- Zr5Bi2 in C2/c: r²SCAN absorptive part ε2 of the interband dielectric function averaged from 800 to 2500 nm 39
- SrAu6Zn in P4/mmm: r²SCAN absorptive part ε2 of the interband dielectric function averaged from 800 to 2500 nm 41
- Ta3MoGa2C2 in P3m1, No. 156: r²SCAN absorptive part ε2 of the interband dielectric function averaged from 800 to 2500 nm 33
- Y2MgPd5Zn2 in P4/mbm: r²SCAN absorptive part ε2 of the interband dielectric function averaged from 800 to 2500 nm 42
- Au12Zn3In in P4/mmm: r²SCAN absorptive part ε2 of the interband dielectric function averaged from 800 to 2500 nm 18
- ScRh4In3 in I4/mmm, No. 139: r²SCAN absorptive part ε2 of the interband dielectric function averaged from 800 to 2500 nm 23
- ScTiRh2 in P4/mmm, No. 123: r²SCAN absorptive part ε2 of the interband dielectric function averaged from 800 to 2500 nm 26
- BaMgZnSn2 in I-4m2, No. 119: r²SCAN absorptive part ε2 of the interband dielectric function averaged from 800 to 2500 nm 18
- KCuScSe3 in P21/m: r²SCAN+rVV10 absorptive part ε2 of the interband dielectric function averaged from 800 to 2500 nm 4.9
- YRh6Si4 in P-6m2, No. 187: r²SCAN absorptive part ε2 of the interband dielectric function averaged from 800 to 2500 nm 30
- LaIrGe3 in I4mm, No. 107: r²SCAN absorptive part ε2 of the interband dielectric function averaged from 800 to 2500 nm 24
- Pt2Ag3Zn4 in C2/m: r²SCAN absorptive part ε2 of the interband dielectric function averaged from 800 to 2500 nm 39
- NbVMn2 in P4/mmm, No. 123: r²SCAN absorptive part ε2 of the interband dielectric function averaged from 800 to 2500 nm 26
- Ce2ScB6C3 in P6/mmm, No. 191: r²SCAN absorptive part ε2 of the interband dielectric function averaged from 800 to 2500 nm 24
- NbAuGa2 in P4/mmm, No. 123: r²SCAN absorptive part ε2 of the interband dielectric function averaged from 800 to 2500 nm 17
- Ba3Al3Si2 in Cmcm, No. 63: r²SCAN absorptive part ε2 of the interband dielectric function averaged from 800 to 2500 nm 19
- NbWPd6 in Pmm2: r²SCAN absorptive part ε2 of the interband dielectric function averaged from 800 to 2500 nm 31
- half-Heusler MgPdSb in F-43m: r²SCAN absorptive part ε2 of the interband dielectric function averaged from 800 to 2500 nm 8.5
- Hf4GaAsN2 in P-6m2: r²SCAN absorptive part ε2 of the interband dielectric function averaged from 800 to 2500 nm 35
- Au5InTe in P4/mmm: r²SCAN absorptive part ε2 of the interband dielectric function averaged from 800 to 2500 nm 45
- Zr3Ru3SiP2 in P-62m, No. 189: r²SCAN absorptive part ε2 of the interband dielectric function averaged from 800 to 2500 nm 24
- Ta4MnFe3 in P4/mmm: r²SCAN absorptive part ε2 of the interband dielectric function averaged from 800 to 2500 nm 29
- ZrTa2Ir9 in P4/mmm: r²SCAN absorptive part ε2 of the interband dielectric function averaged from 800 to 2500 nm 28
- Sc4GaN2S in P-6m2, No. 187: r²SCAN absorptive part ε2 of the interband dielectric function averaged from 800 to 2500 nm 16
- Mn2Pt5Cu in I4/mmm, No. 139: r²SCAN absorptive part ε2 of the interband dielectric function averaged from 800 to 2500 nm 36
- Ta2Ni2Ga in Cmmm: r²SCAN absorptive part ε2 of the interband dielectric function averaged from 800 to 2500 nm 35
- Nd2Re3B6 in C2/c: r²SCAN absorptive part ε2 of the interband dielectric function averaged from 800 to 2500 nm 25
- LiHfAu in P4/nmm, No. 129: r²SCAN absorptive part ε2 of the interband dielectric function averaged from 800 to 2500 nm 17
- CrRu4Al3 in I4/mmm: r²SCAN absorptive part ε2 of the interband dielectric function averaged from 800 to 2500 nm 31
- Zr3Cu4Ge4 in Immm, No. 71: r²SCAN absorptive part ε2 of the interband dielectric function averaged from 800 to 2500 nm 24
- Zr2Pd2P3 in C2/m, No. 12: r²SCAN absorptive part ε2 of the interband dielectric function averaged from 800 to 2500 nm 33
- Mn2Co3Zn in Cmmm, No. 65: r²SCAN absorptive part ε2 of the interband dielectric function averaged from 800 to 2500 nm 28